DFT results

With rev-vdW-DF2, we obtain for PtSe₂ under SnSSe (S-Sn-Se from the bottom), AbC CaB-stacked bilayer (stacking listed bottom to top, anions in uppercase, layers strained to a common in-plane lattice constant) (remark: not checked against measurements; sensitive to the choice of valence shells) an interlayer sliding energy measured from the AbC AbC registry of 117.17 meV per unit cell and an interlayer distance between facing atomic planes of 3.688 Å. Calculations on the ZrSSe-over-ZrSe₂ heterostructure (Se-Zr-S upward) with a top-layer displacement of 1/6 along the long cell diagonal relative to AbC CaB stacking (lateral sites named A, B, C from below, anions in upper case, cations in lower case, layers strained to a common in-plane lattice, AbC AbC at 1/3) with r2SCAN+rVV10 (remark: not checked against measurements) yield an interlayer sliding energy measured from the AbC AbC registry of 54.80 meV per unit cell, an interlayer distance between facing atomic planes of 3.443 Å and a potential step ΔV (upper minus lower vacuum) of 88.3 mV. Calculations on PtSe₂ under ZrSSe (S-Zr-Se from the bottom), AbC CaB-stacked bilayer (stacking listed bottom to top, anions in uppercase, layers strained to a common in-plane lattice constant) with HSE06-D3(BJ) on r2SCAN+rVV10 geometries (remark: not checked against measurements; sensitive to the layer spacing, which this method didn't relax) yield an interlayer sliding energy measured from the AbC AbC registry of 154.30 meV per unit cell. With r2SCAN+rVV10, we obtain for a bilayer of BiTeCl (Te-Bi-Cl from the bottom) midway between AbC AbC and AbC BcA stacking (site order: bottom to top, uppercase = anion) (remark: not checked against measurements) an interlayer sliding energy measured from the AbC AbC registry of 20.77 meV per unit cell, an interlayer distance between facing atomic planes of 3.225 Å and a potential step ΔV (upper minus lower vacuum) of -1921.7 mV. Calculations on a bilayer of SnSSe (Se-Sn-S from the bottom) on SnSSe (S-Sn-Se from the bottom) midway between AbC AbC and AbC BcA stacking (site order: bottom to top, uppercase = anion) with r2SCAN+rVV10 (remark: not checked against measurements) yield an interlayer sliding energy measured from the AbC AbC registry of 19.98 meV per unit cell and an interlayer distance between facing atomic planes of 3.330 Å. Calculations on the HfSSe-over-ZrS₂ heterostructure (Se-Hf-S upward) with a top-layer displacement of 5/6 along the long cell diagonal relative to AbC CaB stacking (lateral sites named A, B, C from below, anions in upper case, cations in lower case, layers strained to a common in-plane lattice, AbC AbC at 1/3) with r2SCAN+rVV10 (remark: not checked against measurements) yield an interlayer sliding energy measured from the AbC AbC registry of 52.75 meV per unit cell, an interlayer distance between facing atomic planes of 3.437 Å and a potential step ΔV (upper minus lower vacuum) of 89.8 mV. Calculations on a SnS₂-supported ZrSSe layer (S-Zr-Se bottom to top) in the registry halfway between AbC AbC and AbC BcA (stacking listed bottom to top, anions in uppercase, layers strained to a common in-plane lattice constant) with HSE06-D3(BJ) on r2SCAN+rVV10 geometries (remark: not checked against measurements; sensitive to the layer spacing, which this method didn't relax) yield an interlayer sliding energy measured from the AbC AbC registry of 32.97 meV per unit cell. Calculations on a parallel bilayer of CdI2-type CaCl2 midway between AbC AbC and AbC BcA stacking (site order: bottom to top, uppercase = anion) with rev-vdW-DF2 (remark: not checked against measurements) yield an interlayer sliding energy measured from the AbC AbC registry of 9.60 meV per unit cell and an interlayer distance between facing atomic planes of 3.095 Å. With optB86b-vdW, we obtain for a bilayer of SnSSe (S-Sn-Se from the bottom) on HfSe2 in AbC CaB stacking (sites lettered from the bottom, anions in capitals, strained to a common lattice) (remark: not checked against measurements; sensitive to the choice of valence shells) an interlayer sliding energy measured from the AbC AbC registry of 92.49 meV per unit cell and an interlayer distance between facing atomic planes of 3.640 Å. Calculations on a parallel bilayer of CdCl2 on ZrSe2 midway between AbC AbC and AbC BcA stacking (sites lettered from the bottom, anions in capitals, strained to a common lattice) with DFT-LDA (remark: not checked against measurements) yield an interlayer sliding energy measured from the AbC AbC registry of 19.50 meV per unit cell, an interlayer distance between facing atomic planes of 3.049 Å and a potential step ΔV (upper minus lower vacuum) of 80.3 mV.